K2SnHfTe2Se2 (P2/m) by mBEEF => harmonic mean of the directional hole effective masses 0.258 mₑ, enthalpy of mixing ΔH_mix from the P2/m end members K2SnHfSe4 and K2SnHfTe4 31.39 meV/atom
SrCd2As2O8 (R-3) by DFT (PBEsol) (remark: doubtful) => harmonic mean of the directional hole effective masses 3.615 mₑ
Sn2Cd3STe4 (R3m) by rMS-RPBEl (remark: doubtful: the gap is so narrow that the bands may be inverted) => harmonic mean of the directional hole effective masses 0.460 mₑ
Au3AsS4 (Pmn2_1) by r2SCAN-L (remark: doubtful: the gap is so narrow that the bands may be inverted) => harmonic mean of the directional hole effective masses 0.436 mₑ
sodium rhodium selenide (NaRhSe2) (R3m) by TASK => harmonic mean of the directional hole effective masses 1.498 mₑ
ordered BeCd0.5Zn0.5Se2 (P3m1) by r2SCAN meta-GGA => harmonic mean of the directional hole effective masses 0.472 mₑ
CsNa2BN2 (I4/mmm) by PBEsol+D3(BJ) (remark: doubtful) => harmonic mean of the directional hole effective masses 2.584 mₑ
Ga4AlSb5 (R3m) by rMS-RPBEl (remark: doubtful: the gap is so narrow that the bands may be inverted) => harmonic mean of the directional hole effective masses 0.048 mₑ
Cd3SbClI2 (Pm) by DFT (PBEsol) => harmonic mean of the directional hole effective masses 0.199 mₑ, Voigt–Reuss–Hill shear modulus 5.98 GPa, aggregate Young's modulus Y (VRH) 15.92 GPa, ν (Hill average) 0.330, longitudinal acoustic velocity (polycrystalline average) 2.228 km/s
LaScGeO5 (C2/c) by r2SCAN+D3(BJ)-ATM => harmonic mean of the directional hole effective masses 1.125 mₑ
ordered AsSbS1.5Se1.5 (R3m) by DFT-LDA => harmonic mean of the directional hole effective masses 0.434 mₑ
Ga2AlAsSeS2 (Cm) by TASK (remark: doubtful) => harmonic mean of the directional hole effective masses 0.708 mₑ
Cs2SrCd2S4 (C2/m) by HLE17 (remark: doubtful) => harmonic mean of the directional hole effective masses 1.555 mₑ
rubidium magnesium gold sulfide (RbMgAuS2) (Cmme) by DFT (PBEsol) (remark: doubtful) => harmonic mean of the directional hole effective masses 0.430 mₑ
BiAsSeTe2 (P2/m) by TASK => harmonic mean of the directional hole effective masses 0.293 mₑ
ordered Mg0.5Hg0.5Te (C2/m) by r2SCAN meta-GGA (remark: doubtful) => harmonic mean of the directional hole effective masses 0.570 mₑ
AlAsO4 (Cmcm) by TASK (remark: doubtful) => harmonic mean of the directional hole effective masses 2.908 mₑ
cadmium molybdenum nitride (Cd3MoN4) (Pmn2_1) by r2SCAN meta-GGA (remark: doubtful) => harmonic mean of the directional hole effective masses 1.353 mₑ
cesium rubidium iridium sulfide (CsRb2Ir3S6) (Cm) by DFT (PBEsol) (remark: doubtful) => harmonic mean of the directional hole effective masses 0.906 mₑ
LiTiPdGa intermetallic (F-43m) by r2SCAN meta-GGA => harmonic mean of the directional hole effective masses 0.938 mₑ
Cs2TeF4Cl2 (I4/mmm) by DFT (PBEsol) => harmonic mean of the directional hole effective masses 2.594 mₑ, Voigt–Reuss–Hill shear modulus 3.42 GPa, aggregate Young's modulus Y (VRH) 9.41 GPa, ν (Hill average) 0.374, longitudinal acoustic velocity (polycrystalline average) 2.277 km/s
Na2MgC2O6 (R-3m) by r2SCAN meta-GGA => harmonic mean of the directional hole effective masses 1.696 mₑ
bismuth niobium oxide (BiNbO4) (Cmc2_1) by r2SCAN meta-GGA => harmonic mean of the directional hole effective masses 1.503 mₑ
ordered Mg0.5Cd0.5Se0.75S0.25 (Pmm2) by DFT-LDA => harmonic mean of the directional hole effective masses 0.525 mₑ, enthalpy of mixing ΔH_mix from the Pmmn end members MgCdS2 and MgCdSe2 5.104 meV/atom